Calculated properties

HSE run on Pt2Ag3 (space group No. 139) finished: lowest optical phonon frequency at Γ (imaginary shown as negative) = 51.76 cm⁻¹